DFT results

DFT (r2SCAN) predicts that LaSeS [P21/c] has a formation energy per atom of -2.10 eV per atom.
DFT (r2SCAN) predicts that monoclinic AlFe₅Si₄ [C2/m] has a formation energy per atom of -0.30 eV per atom.
DFT (r2SCAN) predicts that orthorhombic AlGa₂InO₆ [Pna2₁] has a formation energy per atom of -2.29 eV per atom.
DFT (r2SCAN) predicts that Zr16CrAs15 [Im-3m] has a formation energy per atom of -1.15 eV per atom.
DFT (r2SCAN) gives monoclinic BiO₄Te [Cc] a formation energy per atom of -1.23 eV per atom.
r2SCAN+rVV10 gives cubic K₃SbSe₃ [P2₁3] a formation energy per atom of -1.13 eV per atom.
DFT (r2SCAN) predicts that MnGa2F6 [C2/c] has a formation energy per atom of -2.65 eV per atom.
DFT (r2SCAN) predicts that monoclinic Ca₇Cu₁₆S₁₆Zn [C2] has a formation energy per atom of -1.00 eV per atom.
r2SCAN+rVV10 predicts that cubic In₂OSr₆ [Fm3̄m] has a formation energy per atom of -0.93 eV per atom.
DFT (r2SCAN) predicts that Cs3Sr2Cl7 [I4/mmm] has a formation energy per atom of -2.56 eV per atom.
hybrid DFT (HSE06) gives orthorhombic S₄SiSrZn [Ama2] a formation energy per atom of -1.31 eV per atom.
DFT (r2SCAN) gives orthorhombic Cd₄Dy [Imma] a formation energy per atom of -0.25 eV per atom.
DFT (r2SCAN) predicts that Cu2CN2 [I4/mmm] has a formation energy per atom of 0.38 eV per atom.
DFT (r2SCAN) gives orthorhombic scandium orthotantalate [Cmc2₁] a formation energy per atom of -3.33 eV per atom.
DFT (r2SCAN) gives Hf3S [Cmcm] a formation energy per atom of -0.79 eV per atom.
DFT (r2SCAN) gives tetragonal Ca₄CdO₅ [I4/m] a formation energy per atom of -2.84 eV per atom.
r2SCAN+rVV10 gives monoclinic Ge₃Se₂Te [C2/m] a formation energy per atom of -0.17 eV per atom.
r2SCAN+rVV10 predicts that hexagonal SSe₃V₂ [P6̄m2] has a formation energy per atom of -0.89 eV per atom.
DFT (r2SCAN) gives rhombohedral tristrontium aluminate [R3̄c] a formation energy per atom of -3.19 eV per atom. In the lab, Sr3Al2O6 (Pa-3) shows a formation enthalpy of -3544.7 kJ/mol (298 K).
SCAN gives hexagonal Hf₃N₄Zr [P6₃/mmc] a formation energy per atom of -1.90 eV per atom.
DFT (r2SCAN) gives orthorhombic Ru₂W [Cmcm] (non-spin-polarized) a formation energy per atom of -0.01 eV per atom.
DFT (r2SCAN) predicts that monoclinic Nb₃₆O₉₆Sr₅Zn [Pm] has a formation energy per atom of -2.93 eV per atom.
hybrid DFT (HSE06) gives monoclinic As₃HO₆ [P2₁/c] a formation energy per atom of -1.18 eV per atom.
DFT (r2SCAN) predicts that Sc3PN [Cmcm] has a formation energy per atom of -1.54 eV per atom.
DFT (r2SCAN) predicts that Zr5Sn4 [P63/mcm] has a formation energy per atom of -0.65 eV per atom.
r2SCAN+rVV10 gives monoclinic Pb₂Te₃ [C2/c] a formation energy per atom of -0.31 eV per atom.
DFT (r2SCAN) predicts that orthorhombic Ag₅Y₂ [Ibam] has a formation energy per atom of -0.23 eV per atom.
r2SCAN+rVV10 gives cubic Li₄Rh₈SbTe₃ [Pm3̄m] a formation energy per atom of -0.44 eV per atom.
DFT (r2SCAN) gives hexagonal HeHf₃₆ [P6̄m2] (non-spin-polarized) a formation energy per atom of 0.07 eV per atom.
r2SCAN+rVV10 predicts that Zn5Te4Se [Imm2] has a formation energy per atom of -0.58 eV per atom.
rev-vdW-DF2 gives rhombohedral BiO₃Tl [R3c] a formation energy per atom of -1.02 eV per atom.
hybrid DFT (HSE06) gives HfMoN2 [P63/mmc] a formation energy per atom of -0.73 eV per atom.